pristine Rh(111), reaction BuSH → SBu* + H* (by S-H scission; BuSH = butanethiol), surface cell area 0.99 nm²
functional: r2SCAN+rVV10
remark: r2SCAN+rVV10's magnetism here may be an artefact
S-H distance at the transition state (a bond that the reaction breaks): 1.48 Å
lower bound on the transition state's imaginary frequency: 98 cm-1
zero-point correction to the transition-state energy (relative to the separated reactants): -0.09 eV